Simulation summary

Crystal; Symmetry; Functional; Calculated least direct gap [eV]
Cr3AlMg2S8; R-3m; HSE06; 3.14
Tl2InPuBr8; P2/m; HSE06; 2.82